r2SCAN run on SmTa26C27 [Cm] finished: calculated density = 13.89 g/cm3, E_hull (compound itself excluded from the hull) = 116 meV per atom, D(E_F) = 0.31 per eV per atom
r2SCAN run on RbBe₂Al₇V₂O₁₈ [R-3m] finished: calculated density = 3.45 g/cm3, E_hull (compound itself excluded from the hull) = 58 meV per atom, E_coh = 6.13 eV atom⁻¹
r2SCAN run on MgBeC [P6₃/mmc] finished: calculated density = 2.65 g/cm3, E_hull (compound itself excluded from the hull) = 168 meV per atom, E_coh = 4.34 eV atom⁻¹
r2SCAN run on WMoSe4 [Cmc21] finished: calculated density = 6.88 g/cm3, E_hull (compound itself excluded from the hull) = 8 meV per atom, E_coh = 4.63 eV atom⁻¹
r²SCAN+rVV10 run on EuMg₃(BF₄)₈ [C2/m] finished: calculated density = 3.11 g/cm3, E_hull (compound itself excluded from the hull) = 27 meV per atom, E_coh = 5.29 eV atom⁻¹
r²SCAN+rVV10 run on MgF2 [Pnma] finished: calculated density = 3.05 g/cm3, E_hull (compound itself excluded from the hull) = 65 meV per atom, E_coh = 5.00 eV atom⁻¹; vs experiment: MgF2 (P42/mnm): density = 3.18 g/cm³ (Irtran-1), cohesive energy = 352 kcal/mol, or 5.088 eV per atom
r2SCAN run on langasite-type La₃Ga₅GeO₁₄ finished: calculated density = 5.91 g/cm3, E_hull (compound itself excluded from the hull) = 1 meV per atom, E_coh = 5.64 eV atom⁻¹
r2SCAN run on W₉Si₁₈N₃₆F [P-6m2] finished: calculated density = 6.43 g/cm3, E_hull (compound itself excluded from the hull) = 33 meV per atom, E_coh = 6.25 eV atom⁻¹, D(E_F) = 0.04 per eV per atom
r²SCAN+rVV10 run on K₂VSbS₅ [P2₁/m] finished: calculated density = 2.75 g/cm3, E_hull (compound itself excluded from the hull) = 12 meV per atom, E_coh = 3.80 eV atom⁻¹
r2SCAN run on Co3Au2HgSn2 [Fmmm] finished: calculated density = 11.74 g/cm3, E_hull (compound itself excluded from the hull) = 195 meV per atom, E_coh = 3.37 eV atom⁻¹, D(E_F) = 0.51 per eV per atom
r2SCAN run on α-Dy₂S₃ finished: calculated density = 6.52 g/cm3, E_hull (compound itself excluded from the hull) = 14 meV per atom; vs experiment: density = 6.5 g/cm³ (type A)
r²SCAN+rVV10 run on Al2Te3 [Cc] finished: calculated density = 4.54 g/cm3, E_hull (compound itself excluded from the hull) = 7 meV per atom, E_coh = 3.50 eV atom⁻¹; vs experiment: Al2Te3 (phase not stated): density = 4.5 g/cm³ (300 K), cohesive energy = 3.36 eV per atom (heats of formation)
r2SCAN run on Ga₃RhO₆ [R-3] finished: calculated density = 6.84 g/cm3, E_hull (compound itself excluded from the hull) = 46 meV per atom, E_coh = 4.85 eV atom⁻¹
r2SCAN run on WMo₂C₂O₂ [R-3m] finished: calculated density = 9.28 g/cm3, E_hull (compound itself excluded from the hull) = 39 meV per atom, E_coh = 6.70 eV atom⁻¹, D(E_F) = 0.17 per eV per atom
r²SCAN+rVV10 run on Zn₅Ga₁₀Se₁₂S₈ [I-42m] finished: calculated density = 4.74 g/cm3, E_hull (compound itself excluded from the hull) = 16 meV per atom, E_coh = 3.53 eV atom⁻¹
r2SCAN run on Sr3Cd3Si4O14 [P1] finished: calculated density = 4.44 g/cm3, E_coh = 5.52 eV atom⁻¹
r²SCAN+rVV10 run on Mg₅Bi₂Te₂ [P-4m2] finished: calculated density = 4.59 g/cm3, E_hull (compound itself excluded from the hull) = 7 meV per atom, E_coh = 2.75 eV atom⁻¹
r²SCAN+U run on CuVO₃ [P-1] finished: calculated density = 4.72 g/cm3, E_hull (compound itself excluded from the hull) = 47 meV per atom
r²SCAN+rVV10 run on cristobalite-type BAsO₄ [I-4] finished: calculated density = 3.71 g/cm3, E_hull (compound itself excluded from the hull) = -52 meV per atom, E_coh = 5.32 eV atom⁻¹; vs experiment: density = 3.64 g/cm³ (tetragonal, 298 K)
r2SCAN run on Nd₂ThPt₂ [Pnnm] finished: calculated density = 11.07 g/cm3, E_hull (compound itself excluded from the hull) = 69 meV per atom, D(E_F) = 0.96 per eV per atom
r2SCAN run on Co₃ZnB [Pm-3m] finished: calculated density = 7.61 g/cm3, E_coh = 4.29 eV atom⁻¹, D(E_F) = 0.299 per eV per atom
r2SCAN run on SrLaSc₃RuSn₂ [P4mm] finished: calculated density = 5.40 g/cm3, E_hull (compound itself excluded from the hull) = 2 meV per atom, E_coh = 4.56 eV atom⁻¹, D(E_F) = 0.34 per eV per atom
r2SCAN run on kagome Fe₃Sn₂ [R-3m] finished: calculated density = 8.19 g/cm3, E_hull (compound itself excluded from the hull) = 70 meV per atom, E_coh = 4.03 eV atom⁻¹, D(E_F) = 0.53 per eV per atom
r²SCAN+rVV10 run on KGaTe₂ [I-42d] finished: calculated density = 4.30 g/cm3, E_hull (compound itself excluded from the hull) = 51 meV per atom, E_coh = 3.03 eV atom⁻¹